Simulation summary

In₂F₃ in C2/m, No. 12, (110) facet, F-terminated, with In beneath, from the bulk band edges
functional: HSE06
electron affinity (EA): 3.40 eV

Ag₂VO(P₂O₇) in P2₁/c, No. 14, (011) facet, terminated by Ag (out of Ag₂O), with a half-occupied layer of O, a half-occupied layer of O, AgO (out of Ag₂O) and O beneath, from the bulk band edges
functional: HSE06
electron affinity (EA): 3.50 eV

Ce₂NCl₃ in Ibam, No. 72, (110) facet, terminated by a half-occupied layer of Cl, with Cl beneath, from the bulk band edges
functional: HSE06
electron affinity (EA): 2.18 eV

Tl2CO3 in C2/m, (001) surface, ending in O over Tl, from the bulk band edges
functional: r2SCAN+rVV10
electron affinity (EA): 2.86 eV

Cs2Li3GaO4 in Ibam, (010) surface, ending in Li over Cs, from the bulk band edges
functional: r2SCAN
electron affinity (EA): -1.76 eV

C12H8MnN4S2 in C2/c, (010) surface, ending in 4 H (out of MnH4S2) over 2 C, 2 C, 2 C, 2 C, 2 H, C2N2, 2 H, MnS2 (out of MnH4S2) and 2 C, from the bulk band edges
functional: r2SCAN+rVV10
electron affinity (EA): 1.29 eV

RbSbO2 in C2/c, (11-1) surface, ending in O over Sb, from the bulk band edges
functional: r2SCAN
electron affinity (EA): 2.57 eV

SrTa₂V₂O₁₁ in Cm, No. 8, (001) facet, terminated by a half-occupied layer of SrO₂, with V beneath, from the bulk band edges
functional: r2SCAN
electron affinity (EA): 2.90 eV

KCdCl₃ in Pnma, No. 62, (001) facet, Cl-terminated, with Cd beneath, from the bulk band edges
functional: HSE06
electron affinity (EA): 3.68 eV

RbLuS2 in R-3m, (0001) surface, ending in half a plane of Rb over S, from the bulk band edges
functional: HSE06
remark: The ionisation energy lies outside the usual range, so it may be wrong
electron affinity (EA): -1.31 eV

Ba₂PtHfO₆ in Fm-3m, No. 225, (110) facet, terminated by a half-occupied layer of O, with Ba₂PtHfO₂ beneath, from the bulk band edges
functional: HSE06
electron affinity (EA): 3.23 eV

C₁₀H₁₂Br₁₀S₈ in P-1, No. 2, (121) facet, H-terminated, with H and C₃H₂S₄Br₄ beneath, from the bulk band edges
functional: HSE06
electron affinity (EA): 3.90 eV

Bi3SbSe3 in P21/m, (10-1) surface, ending in Bi over Sb, from the bulk band edges
functional: r2SCAN+rVV10
electron affinity (EA): 4.36 eV

MgBeO₂ in Pna2₁, No. 33, (110) facet, BeO-terminated, with BeO beneath, from the bulk band edges
functional: HSE06
electron affinity (EA): 1.98 eV

NiSc₇Br₁₂ in R-3, No. 148, (31-42) facet, Sc-terminated, with NiSc₅Br₁₂ beneath, from the bulk band edges
functional: HSE06
electron affinity (EA): 3.07 eV

SrCo(CO₃)₂ in P-1, No. 2, (011) facet, O-terminated, with O and C beneath, from the bulk band edges
functional: r2SCAN+U
electron affinity (EA): 2.33 eV

GdBiO₄ in C2/c, No. 15, (110) facet, O-terminated, with Bi beneath, from the bulk band edges
functional: r2SCAN
electron affinity (EA): 4.43 eV

wolframite-type NiMoO₄, (001) facet, O-terminated, with O beneath, from the bulk band edges
functional: r2SCAN+U
electron affinity (EA): 5.75 eV

scheelite-type LuVO₄, (101) facet, Lu-terminated, with O beneath, from the bulk band edges
functional: HSE06
electron affinity (EA): 2.87 eV

Sr₃Ti₂O₅F₄ in I4/mmm, No. 139, (101) facet, F-terminated, with Sr beneath, from the bulk band edges
functional: r2SCAN
electron affinity (EA): 3.26 eV

BaSi2O5 in C2/c, (10-1) surface, ending in O (out of SiO) over Ba, half a plane of O, Si (out of SiO) and O, from the bulk band edges
functional: r2SCAN
electron affinity (EA): 0.33 eV

BaCo(SeO₃)₂ in Pnma, No. 62, (100) facet, SeO₂-terminated, with O beneath, from the bulk band edges
functional: r2SCAN+U
electron affinity (EA): 2.95 eV

CrO in Cccm, (110) surface, ending in half a plane of Cr over CrO2, from the bulk band edges
functional: r2SCAN+U
electron affinity (EA): 2.29 eV

BaGd2PdO5 in P4/mbm, (100) surface, ending in Gd over 2 O, from the bulk band edges
functional: HSE06
electron affinity (EA): 0.70 eV